Calculated properties

Task: estimate the MACE-MPA-0 (machine-learned potential) result for Cd substituting for Ga in ZnGa2SiAs4 in I-42m (1 in 10).
Answer: substitution energy 0.8 eV

Q: What does r2SCAN give for Na substituting for Ca in Ca2PdAl3 in P63/mmc (1 in 12)?
A: The substitution energy is 0.9 eV.

Q: What does r2SCAN give for I substituting for Br in vacancy-ordered double perovskite Cs2TeBr6 in Fm-3m (1 in 24)?
A: The substitution energy is 0.4 eV.

Task: estimate the r2SCAN result for Sb-site Sc in Cu3SbSe4 in I-42m, #121 (1 in 4).
Answer: substitution energy -3.4 eV